{"compound": "CsNO2", "space_group": "Cm", "method": "TPSS", "calculated band gap [eV]": 2.79}
{"compound": "trigonal ordered In0.5Ga0.5Te", "space_group": "No. 156", "system": "(0001) plane strained biaxially by +2.4%", "method": "PET-OMat-S+D3(BJ) (machine-learned potential)", "lowest zone-center optical phonon frequency (negative if imaginary) [cm^-1]": 20.25}
{"compound": "A15 AlMo3", "space_group": "No. 223", "method": "r2SCAN meta-GGA", "density of electronic states g(E) within roughly 0.4 eV on either side of the Fermi level [states/eV per atom]": 0.418, "highest phonon frequency at q = 0 for the cell used in the calculation [cm^-1]": 353.2}
{"compound": "tetragonal Ga2Mn4VTa", "space_group": "No. 139", "method": "r2SCAN meta-GGA", "remark": "doubtful", "density of electronic states g(E) within roughly 0.2 eV on either side of the Fermi level [states/eV per atom]": 0.390, "near-EF spin polarization [%]": 36.71, "largest local magnetic moment (spin contribution) [μ_B]": 3.109}
{"compound": "rhombohedral SrLi4Sb2", "space_group": "No. 166", "method": "DFT (PBEsol)", "calculated minimum direct energy gap [eV]": 1.474}
{"compound": "rhombohedral Al3Ga4N7", "space_group": "No. 160", "method": "HSE06 hybrid DFT", "calculated band gap [eV]": 3.61}
{"compound": "TaMoGe2Si2", "space_group": "Amm2", "method": "AM05", "mean atomic volume [Å3/atom]": 14.5}
{"compound": "hexagonal ordered Rb0.5Cs0.5ScSe2", "space_group": "No. 187", "system": "constrained to the RbCsSc2S4 lattice", "method": "HSE06 hybrid DFT", "calculated band gap [eV]": 2.03}
{"compound": "tetragonal CGe2Si5", "space_group": "No. 121", "system": "shear strain of +2.25% between the [110] and [001] directions", "method": "GW (G0W0@HSE06)", "calculated band gap [eV]": 0.86}
{"compound": "Hf3TaO", "space_group": "Pm-3m", "system": "+3% uniaxial strain along [110]", "method": "HISS+SOC", "mean atomic volume [Å3/atom]": 17.7}
{"compound": "Sc2GaC", "space_group": "P63/mmc", "method": "HSE06 hybrid DFT", "mean atomic volume [Å3/atom]": 17.3}
{"compound": "tetragonal TaTiC", "space_group": "No. 109", "method": "DFT (PBEsol)", "remark": "without LO-TO splitting", "top zone-centre optical mode [cm^-1]": 734}
{"compound": "orthorhombic lithium metastannate (Li2SnO3)", "space_group": "No. 65", "method": "SevenNet-0+D3(BJ) (machine-learned potential)", "remark": "without LO-TO splitting", "top zone-centre optical mode [cm^-1]": 616}
{"compound": "cubic Co7Rh", "space_group": "No. 225", "method": "r2SCAN meta-GGA", "enthalpy of formation [eV/atom]": -0.01}
{"compound": "In2Ga3AlN6", "space_group": "P3m1", "method": "DFT (PBEsol)", "remark": "doubtful", "average high-frequency dielectric constant": 6.705, "isotropic average of the lattice thermal conductivity tensor at room temperature [W/(m·K)]": 71.69, "lattice contribution to the thermal conductivity normal to the c axis at room temperature [W/(m·K)]": 87.29, "κph ∥ c at room temperature [W/(m·K)]": 40.48, "average κL at room temperature (isotopically pure) [W/(m·K)]": 76.50, "orientationally averaged refractive index in the long-wavelength limit": 2.589}
{"compound": "trigonal ordered Na0.5Li0.5BeAs", "space_group": "No. 164", "method": "HSE06 hybrid DFT", "calculated band gap [eV]": 2.05}
{"compound": "tetragonal Zn2Cu4Y", "space_group": "No. 139", "system": "(001) plane strained biaxially by +2.25%", "method": "DFT (PBEsol)", "density of electronic states g(E) within roughly 0.2 eV on either side of the Fermi level [states/eV per atom]": 0.460, "average in-plane stress (tensile positive) [GPa]": 4.973}
{"compound": "rhombohedral SnCu2Sb", "space_group": "No. 160", "method": "HSE06 hybrid DFT", "remark": "doubtful: it includes the strain energy of another functional's geometry", "enthalpy of formation [eV/atom]": 0.12}
{"compound": "tetragonal ordered ZrAl0.5In0.5", "space_group": "No. 139", "system": "constrained to the Zr2ZnIn lattice", "method": "HSE06 hybrid DFT", "calculated band gap [eV]": 0.00}
{"compound": "trigonal GaGeIO6", "space_group": "No. 149", "method": "SevenNet-l3i5 (machine-learned potential)", "enthalpy of formation [eV/atom]": -0.86}
{"compound": "tetragonal KScF4", "space_group": "No. 123", "method": "DFT (PBEsol)", "polycrystalline shear modulus in the Voigt-Reuss-Hill approximation [GPa]": 38.24, "isotropic Young's modulus in the Voigt–Reuss–Hill (VRH) scheme [GPa]": 98.91, "elastic stiffness coefficient c11 [GPa]": 158.3, "elastic stiffness coefficient c12 [GPa]": 74.35, "elastic stiffness coefficient c13 [GPa]": 31.93}
{"compound": "trigonal B3GaSb4", "space_group": "No. 156", "method": "DFT-LDA", "mean atomic volume [Å3/atom]": 19.8}
{"compound": "rhombohedral ZnHg2BeTe4", "space_group": "No. 160", "system": "(10-10) plane strained biaxially by +1.2%", "method": "r2SCAN meta-GGA", "remark": "without LO-TO splitting", "top zone-centre optical mode [cm^-1]": 449}
{"compound": "trigonal Ga2YLaSi2", "space_group": "No. 164", "system": "constrained to the LaYGa2Al2 lattice", "method": "WC", "calculated band gap [eV]": 0.00}